First-principles data

GaAlN2 (space group P3m1, trigonal)
functional: GLLB-SC
theoretical smallest valence-to-conduction band gap at the same k-point: 3.942 eV